Task: estimate the r²SCAN+rVV10 result for an O atom (in C4H12NO3Si; bonded to C and O) of the adsorbed product of the step O-SiMe2(NMe2)* + O3 → O-SiMe2(NMeCH2-OOOH)* (earlier: SiMe2(NMe2)2 binds at O-H and loses NMe2 as HNMe2) on low-cristobalite SiO$_2$ (101) facet terminated by single silanols at 4.9/nm² (adsorbed at an areal density of 0.61/nm²) (remark: the product may have lower forms).
Answer: bonded O–C distance 1.41 Å, r(O-O) 1.47 Å and height h above the top non-H atom of the adsorbate-free slab 2.7 Å

Task: estimate the r²SCAN+rVV10 result for an O atom (bonded to C and Al; accepting an H bond from O) of intact adsorbed AlMe2(OiPr) on OH- and H-passivated Si(100)-2×1 (one of each per dimer, OH lining one side of the row and H the other) (adsorbed at an areal density of 0.85/nm²).
Answer: bonded O–C distance 1.42 Å, bonded O–Al distance 1.76 Å, accepted H-bond length (H···acceptor, O donor) 1.63 Å and height h above the top non-H atom of the adsorbate-free slab 1.4 Å